According to r2SCAN+rVV10, from the elastic constants, Cs2HgPb (space group Cmcm) has a longitudinal sound speed of a polycrystal of 1.71 km/s, a shear sound speed of a polycrystal of 0.83 km/s and a Debye temperature from the elastic constants of 74 K.